Computed values

Calculations on a Ga dopant on a Cu site (Ga_Cu) in orthorhombic Ca2CuO3 [Immm] (substituted fraction x = 1/5) with vdW-DF3-opt1 (remark: doubtful: it includes the strain energy of another functional's geometry) yield a ΔE_sub of -0.88 eV.
With hybrid DFT (HSE06), we obtain for a Bi dopant on a Sn site (Bi_Sn) (site 1 of 2) in monoclinic BaSrSn2Se4 [P2/m] (substituted fraction x = 1/8) (remark: doubtful: it includes the strain energy of another functional's geometry) a ΔE_sub of 1.21 eV.
Calculations on Sb substituting for Ru in Ba3ZrRu2O9 [P63/mmc] (1 in 4) with SevenNet-l3i5 (machine-learned potential) yield a ΔE_sub of -1.26 eV.
Calculations on a Sn dopant on a Sb site (Sn_Sb) (site 5 of 7) in monoclinic In4Al3Sb7 [Cm] (substituted fraction x = 1/21) with hybrid DFT (HSE06) (remark: doubtful: it includes the strain energy of another functional's geometry) yield a ΔE_sub of 1.14 eV.
With r2SCAN+rVV10, we obtain for an As dopant on a Se site (As_Se) (site 2 of 2) in trigonal Pb3SSeTe [P3m1] (substituted fraction x = 1/6) (remark: doubtful) a ΔE_sub of 1.69 eV.
Calculations on a Ge dopant on a P site (Ge_P) in rhombohedral Ag3PO4 [R3c] (substituted fraction x = 1/8) with MACE-MPA-0 (machine-learned potential) yield a ΔE_sub of 3.11 eV.
With SG4, we obtain for a Pb dopant on a Ca site (Pb_Ca) (13-fold site) in tetragonal Ca4In2O [I41/amd] (substituted fraction x = 1/16) (remark: doubtful: it includes the strain energy of another functional's geometry) a ΔE_sub of 0.96 eV.
Calculations on an Au dopant on an Ag site (Au_Ag) (9-fold site) in tetragonal MgAgSb [I-4c2] (substituted fraction x = 1/8) with MACE-MPA-0 (machine-learned potential) yield a ΔE_sub of -0.41 eV.
Calculations on a Sn dopant on an In site (Sn_In) (site 3 of 6) in monoclinic In6AlAs4Sb3 [Cm] (substituted fraction x = 1/18) with DFT (r2SCAN) (remark: doubtful) yield a ΔE_sub of 0.93 eV.
With DFT (r2SCAN), we obtain for Au substituting for Pd in Y3IrPd2Al3 [P31m] (1 in 6) a ΔE_sub of 0.07 eV.
With PET-OMat-S (machine-learned potential), we obtain for a Mo dopant on a Hf site (Mo_Hf) (site 2 of 3) in trigonal Hf3Ti3C2N4 [P3m1] (substituted fraction x = 1/12) a ΔE_sub of 2.65 eV.
Calculations on a Ba dopant on a Sc site (Ba_Sc) in orthorhombic perovskite ScAlO3 (substituted fraction x = 1/8) with r2SCAN+D3(BJ)-ATM (remark: doubtful: it includes the strain energy of another functional's geometry) yield a ΔE_sub of 6.89 eV.